First-principles data

According to hybrid DFT (HSE06), a (001) slab of orthorhombic YZr₅Zn₆ intermetallic (Immm) (film 21.2 angstroms in thickness) has an average DOS within approximately ±0.2 eV of the Fermi level of 0.473 states/eV per atom.
According to DFT (LDA), a nanosheet of trigonal manganese ditelluride (MnTe₂) (P-3m1) (thickness of 3 layers) has an average DOS within approximately ±0.2 eV of the Fermi level of 0.690 states/eV per atom, a spin polarization near EF of -49.31 %, a maximum local spin moment of 2.470 μ_B, a magnetocrystalline anisotropy constant times film thickness, K·t (positive for an easy axis) of 3.919 mJ/m² and an orbital magnetic moment of the most magnetic element of 0.071 μ_B.
At the hybrid DFT (HSE06) level, a (100)-oriented tetragonal Sc₅SiTe₄ surface (I4/m) (film 18.2 angstroms in thickness) shows an average DOS within approximately ±0.2 eV of the Fermi level of 0.347 states/eV per atom.
According to WC, a (100)-oriented monoclinic ScSeS surface (P2₁) (film 3.7 angstroms in thickness) (remark: doubtful: the cell's symmetry or starting geometry may have kept it from a lower structure) has an average DOS within approximately ±0.2 eV of the Fermi level of 0.176 states/eV per atom.
At the DFT (LDA) level, Mg2TiAu3 (P4/mmm) shows an average DOS within approximately ±0.2 eV of the Fermi level of 0.590 states/eV per atom, a spin polarization near EF of 8.42 % and a maximum local spin moment of 0.653 μ_B.
At the DFT (r2SCAN) level, a (110)-oriented tetragonal magnesium hafnium nitride MgHf₄N₅ surface (I4/m) (film 10.0 angstroms in thickness) shows an average DOS within approximately ±0.2 eV of the Fermi level of 0.355 states/eV per atom.
According to hybrid DFT (HSE06), a thin (10-11)-oriented layer of PtAg₂ intermetallic (~11 Å thick ({511} of the parent cubic lattice), outermost Ag replaced by Au) has an average DOS within approximately ±0.2 eV of the Fermi level of 0.294 states/eV per atom.
At the hybrid DFT (HSE06) level, a (11-20) slab of trigonal NiPt intermetallic (P3m1) (film 4.0 angstroms in thickness) shows an average DOS within approximately ±0.2 eV of the Fermi level of 0.333 states/eV per atom, a spin polarization near EF of -19.75 % and a maximum local spin moment of 1.422 μ_B.
According to DFT-PBEsol, the (100) surface of CaIrSn3 (I4mm) (7.1 Å film) (remark: doubtful: the cells may differ in a second way, such as a distortion that only some of them made, so their differences needn't come from the stated change) has an average DOS within approximately ±0.2 eV of the Fermi level of 0.538 states/eV per atom.
According to DFT-PBEsol, EuCdPb (P63mc) (remark: doubtful) has an average DOS within approximately ±0.2 eV of the Fermi level of 1.356 states/eV per atom.
According to DFT-PBEsol, a (10-10) slab of trigonal FeCo₈Ni₃ intermetallic (P-31m) (film 7.4 angstroms in thickness) has an average DOS within approximately ±0.2 eV of the Fermi level of 1.185 states/eV per atom, a spin polarization near EF of -77.99 % and a maximum local spin moment of 2.466 μ_B.
At the DFT (r2SCAN) level, a thin (100)-oriented layer of LaIrAl₃ intermetallic (approx. thickness 9 Å, Ga instead of the outermost Al) (remark: doubtful) shows an average DOS within approximately ±0.2 eV of the Fermi level of 0.560 states/eV per atom.